| Formula | Space group | Case | Method | Remark | Formation energy [eV per atom] |
|---|---|---|---|---|---|
| tetragonal Hf$_{2}$ScRbO$_{6}$ | P4/mmm | - | PBEsol | - | -3.10 |
| orthorhombic LiYBaSe$_{3}$ | Cmcm | - | PBEsol | - | -1.85 |
| trigonal NiPt$_{2}$Ru$_{3}$ | P3m1 | - | LDA | doubtful: it includes the strain energy of another functional's geometry | 0.08 |
| IrPt | Pm-3m | - | r2SCAN | - | 0.42 |
| orthorhombic HgMgTe$_{2}$ | Aem2 | - | r2SCAN | - | -0.61 |
| trigonal Ge$_{3}$SSe$_{3}$Te$_{2}$ | P3m1 | - | LDA | doubtful: it includes the strain energy of another functional's geometry | -0.10 |
| tetragonal RuMo$_{5}$Ge$_{2}$ | P$\bar{4}$m2 | - | PBEsol | - | -0.12 |
| orthorhombic NiPt$_{2}$ | Immm | ferromagnetic order | r²SCAN-L | doubtful: it includes the strain energy of another functional's geometry | -0.04 |
| cubic TeSe | F$\bar{4}$3m | - | PET-OMAD-S (machine-learned potential) | - | 0.52 |
| monoclinic CoRhScSi$_{2}$ | C2 | - | SevenNet-0 (machine-learned potential) | - | -0.93 |
| Y3Ni4Sn4 | Immm | - | r²SCAN+rVV10 | - | -0.61 |
| trigonal Pt$_{4}$SnSSe$_{9}$ | P3m1 | - | HSE06 | doubtful: it includes the strain energy of another functional's geometry | -0.46 |
| Y3PS2 | C2/m | C2/m order | MS2 | doubtful: it includes the strain energy of another functional's geometry | -2.09 |
| ZrNi2P2 | I4/mmm | - | WC | - | -0.95 |
| Ni2PdCuIn8 | P422 | - | vdW-DF2 | - | 0.00 |
| orthorhombic Ga$_{2}$GeSe$_{5}$ | Cmcm | - | LDA | doubtful: it includes the strain energy of another functional's geometry | -0.23 |